Compound  System  Method  Remark  Enthalpy at 298 K relative to the separated reactants [kJ/mol]
reactant complex for gas-phase abstraction from TiF4 by SiH3 to give TiF3 and SiH3F  multiplicity = 2  PBE0-D3(BJ)//ωB97X-D3(BJ)  not checked against measurements  -8.0
intermediate of the gas-phase abstraction MoO2I2 + H → MoO2I + HI  doublet, with both the old and the new bonds  ωB97M-V//ωB97X-D3(BJ)  not checked against measurements  -90.1
intermediate of the gas-phase ligand exchange Ni(acac)2 + AlH3 → NiH(acac) + AlH2(acac)  triplet, with both the old and the new bonds; acac: acetylacetonate  ωB97M-V//ωB97X-D3(BJ)  not checked against measurements; a ground state's spin is unsure  -152.2
the product complex of the gas-phase ligand exchange Ni(acac)2 + AlCl3 → Ni(acac)Cl + Al(acac)Cl2  triplet; acac: acetylacetonate  PBE0-D3(BJ)//ωB97X-D3(BJ)  not checked against measurements; a ground state's spin is unsure  -191.7
entrance-channel complex of the gas-phase RhCl(PF3)2 + HCl → RhHCl2(PF3)2 oxidative addition  multiplicity = 1  r²SCAN-D4//ωB97X-D3(BJ)  not checked against measurements  -77.6
pre-reactive complex for the protonolysis reaction SnCl2 + HCOOH → Sn(HCOO)Cl + HCl in the gas phase  multiplicity = 1  PBE0-D3(BJ)//ωB97X-D3(BJ)  not checked against measurements  -81.0
exit-channel complex of the gas-phase Al(CH3)2Cl + SiH2Cl2 → AlH(CH3)Cl + SiHCl2CH3 ligand exchange  multiplicity = 1  PBE0-D3(BJ)//ωB97X-D3(BJ)  not checked against measurements  -50.7
the product complex of the gas-phase abstraction RhF6 + CH3 → RhF5 + CH3F  triplet  ωB97M-V//ωB97X-D3(BJ)  not checked against measurements  -412.0
the product complex of the gas-phase reaction Si(OCH3)3(CH2CH2CH3) + Si(OH)3(Si(OH)3) → Si(OCH3)2(Si(OH)3)(CH2CH2CH3) + Si(OH)3(OCH3)  singlet; second reactant: a molecular model of an oxygen vacancy, which is an Si-Si bond; surface modeled: silica  PW6B95-D3(BJ)//ωB97X-D3(BJ)  not checked against measurements  -64.2
intermediate of the gas-phase oxidative addition Ir(MeCp) + CH4 → IrH(MeCp)(CH3)  spin multiplicity 3, containing both old and new bonds  PW6B95-D3(BJ)//ωB97X-D3(BJ)  not checked against measurements; strong spin-orbit coupling is left out  -71.2
reactant complex of the gas-phase oxidative addition Rh(acac)(CO) + H2O → RhH(acac)(OH)(CO)  singlet; acac: acetylacetonate  ωB97M-V//ωB97X-D3(BJ)  not checked against measurements  -99.7
reactant complex of the gas-phase abstraction Si(CH3)3(N(CH3)2) + OH → Si(CH3)3(N(CH2)(CH3)) + H2O  multiplicity = 2  PW6B95-D3(BJ)//ωB97X-D3(BJ)  not checked against measurements  -41.8
an intermediate of the gas-phase oxidative addition CuCl + SiH4 → CuH(SiH3)Cl  singlet, with both the old and the new bonds  ωB97M-V//ωB97X-D3(BJ)  not checked against measurements  -85.1
an intermediate of the gas-phase ligand exchange HfF4 + AlI3 → HfF3I + AlFI2  singlet, with both the old and the new bonds, off the path  PW6B95-D3(BJ)//ωB97X-D3(BJ)  not checked against measurements  -122.5
exit-channel complex of the gas-phase TaF5 + Al(CH3)2Cl → TaClF4 + Al(CH3)2F ligand exchange  multiplicity = 1  r²SCAN-D4//ωB97X-D3(BJ)  not checked against measurements  -141.9
exit-channel complex of the gas-phase In(CH3)3 + BCl3 → In(CH3)2Cl + BCl2CH3 ligand exchange  multiplicity = 1  ωB97M-V//ωB97X-D3(BJ)  not checked against measurements  -150.1